Calculated properties

Q: What does r2SCAN+rVV10 give for Re on Pb's site in galena (PbS) (space group Fm-3m)?
A: The shortest Re–S bond length, q = +2 is 2.47 Å and the off-center displacement of Re (charge state +2) is 0.00 Å.